{"formula": "Mo self-diffusion in bulk Mo", "xc": "RPBE", "remark": "the same calculation in r2SCAN missed its lab check", "E_f(V_Mo) [eV]": 2.76, "SIA formation energy of Mo [eV]": 7.41}